r2SCAN+rVV10 run on BiCa3N (No. 194), at 600 K finished: median group velocity of heat-carrying phonons along the direction of lowest thermal conductivity = 1.9 km s⁻¹, τ_median of heat carriers along the axis of smallest κ = 7.5 ps
r2SCAN+rVV10 run on GeSbP (No. 6), at 600 K finished: median v_g (heat carriers, highest-κ direction) = 1.8 km s⁻¹, median relaxation time τ of the heat carriers in the direction of maximum thermal conductivity = 19 ps
r2SCAN+rVV10 run on NbAgCs2Se4 (No. 70), at 300 K finished: median group velocity of heat-carrying phonons along the direction of lowest thermal conductivity = 0.74 km s⁻¹, τ_median of heat carriers along the axis of smallest κ = 17 ps
r2SCAN+rVV10 run on VSbSe3 (No. 62), at 600 K finished: median v_g (heat carriers, highest-κ direction) = 1.6 km s⁻¹, median relaxation time τ of the heat carriers in the direction of maximum thermal conductivity = 4.9 ps